## thermal ALD of HfSi on Si-terminated HfSi(210) (axes b < c < a) from Hf(CH3)2Cp2, then Si2H6, doses: 10 Pa for 2 s then 100 Pa for 10 s, with 5 s purges
a mean-field microkinetic model on r2SCAN+rVV10//rev-vdW-DF2 (worse than guessing on published processes) results
remark: this model missed its lab check; the model has no sink for the precursor's carbon, so any that stays limits growth; no growth of HfSi, with solid SiC favoured; that may be false, as this functional puts deposition too far uphill
net per-cycle Hf growth at 100 °C: 0.00 atoms/nm²
net per-cycle Si growth at 100 °C: 0.00 atoms/nm²
net per-cycle Hf growth at 200 °C: 0.00 atoms/nm²
net per-cycle Si growth at 200 °C: 0.00 atoms/nm²
net per-cycle Hf growth at 300 °C: 0.00 atoms/nm²
net per-cycle Si growth at 300 °C: 0.00 atoms/nm²